Calculated properties

Q: What does LAK on r²SCAN geometries give for a Ga atom (bonded to 4 O; 3.19 Å from the defect) at an O vacancy (charge 0; the missing O was bonded to 3 Ga; nearest metals Ga at 1.4 Å, Ga at 1.5 Å, Ga at 2.3 Å, Ga at 3.2 Å and Ga at 3.6 Å) in amorphous Ga2O3 (remark: such values missed their lab check; a learned potential made the glass)?
A: The quadrupole interaction constant C_Q of the ⁷¹Ga nucleus is -10.0 MHz.

Q: What does r²SCAN give for a Ga atom (bonded to 4 O; 3.91 Å from the defect) at interstitial H (charge +1; as a hydroxyl; nearest metals In at 2.6 Å, Zn at 2.7 Å, Zn at 2.7 Å, Zn at 2.7 Å and Ga at 3.3 Å) in low-density amorphous structure of InGaZnO$_4$ at 5.24 grams per cubic centimetre (remark: such values missed their lab check; a learned potential made the glass)?
A: The quadrupole interaction constant C_Q of the ⁷¹Ga nucleus is 13.7 MHz and the quadrupolar asymmetry parameter η$_Q$ is 0.79.

Q: What does LAK on r²SCAN geometries give for a Ga atom (bonded to 5 O and 1 H; to 5 O without the defect; 1.97 Å from the defect) at interstitial H (charge -1; as H on metal; nearest metals Ga at 1.6 Å, Ga at 2.0 Å, Ga at 2.8 Å, In at 3.2 Å and In at 3.2 Å) in amorphous In-Ga oxide (In:Ga = 1:1) (remark: such values missed their lab check; a learned potential made the glass; usually not the lowest form at this charge)?
A: The quadrupole interaction constant C_Q of the ⁷¹Ga nucleus is 15.4 MHz.

Task: estimate the HSE06 on r²SCAN geometries result for a Ga atom (bonded to 5 O; 3.91 Å from the defect) at an O vacancy holding one H (charge +1; as H on metal; the missing O was bonded to 3 Ga; nearest metals Ga at 1.8 Å, Ga at 2.0 Å, Ga at 2.3 Å, Zn at 3.2 Å and Ga at 3.3 Å) in amorphous Ga-Zn oxide (Ga:Zn = 2:1) (remark: such values missed their lab check; a learned potential made the glass).
Answer: quadrupole interaction constant C_Q of the ⁷¹Ga nucleus -18.8 MHz

Q: What does HSE06 on r²SCAN geometries give for a Ga atom (with a share of the trapped electrons; neighbours O at 1.85, 1.88 and 1.98 Å; nearest metal Ga at 2.40 Å; 5.26 Å from the defect) at interstitial H (charge -1; as a hydroxyl; nearest metals Zn at 2.6 Å, In at 2.6 Å, In at 2.7 Å, Ga at 3.0 Å and Ga at 3.1 Å) in amorphous InGaZnO_x (In/Ga/Zn molar ratio 1/3/2) (remark: such values missed their lab check; a learned potential made the glass; metals trap two of the electrons, and in HSE06 such forms are almost never as stable as charge +1)?
A: The quadrupole interaction constant C_Q of the ⁷¹Ga nucleus is -24.4 MHz and the quadrupolar asymmetry parameter η$_Q$ is 0.78.

Q: What does r²SCAN give for a Ga atom (with a share of the trapped electrons; neighbours O at 1.89, 1.92 and 1.93 Å; nearest metal Ga at 2.47 Å; 1.39 Å from the defect) at an O vacancy (charge 0; the missing O was bonded to 2 Ga and 1 Zn; nearest metals Ga at 1.4 Å, Ga at 1.4 Å, Zn at 2.1 Å, In at 3.1 Å and Zn at 3.2 Å) in amorphous InGaZnO_x (In/Ga/Zn molar ratio 1/1/2) (remark: such values missed their lab check; a learned potential made the glass)?
A: The quadrupole interaction constant C_Q of the ⁷¹Ga nucleus is 18.3 MHz and the quadrupolar asymmetry parameter η$_Q$ is 0.62.

Q: What does LAK on r²SCAN geometries give for a Ga atom (bonded to 5 O; 2.99 Å from the defect) at an O vacancy holding two H (charge 0; as two H on metals; the missing O was bonded to 1 Ga and 3 Zn; nearest metals Zn at 1.7 Å, Zn at 1.9 Å, Zn at 1.9 Å, Ga at 2.4 Å and In at 3.5 Å) in amorphous In-Ga-Zn oxide (In:Ga:Zn = 1:2:1) (remark: such values missed their lab check; a learned potential made the glass; includes a lasting rearrangement of the glass)?
A: The quadrupole interaction constant C_Q of the ⁷¹Ga nucleus is 14.0 MHz.

Q: What does HSE06 on r²SCAN geometries give for a Ga atom (bonded to 4 O; 3.16 Å from the defect) at an O vacancy holding one H (charge +1; as H on metal; the missing O was bonded to 1 In, 1 Ga and 1 Zn; nearest metals Ga at 2.0 Å, Zn at 2.0 Å, In at 2.2 Å, In at 3.2 Å and In at 3.3 Å) in amorphous InGaZnO_x (In/Ga/Zn molar ratio 4/2/3) (remark: such values missed their lab check; a learned potential made the glass; includes a lasting rearrangement of the glass)?
A: The quadrupole interaction constant C_Q of the ⁷¹Ga nucleus is -6.2 MHz.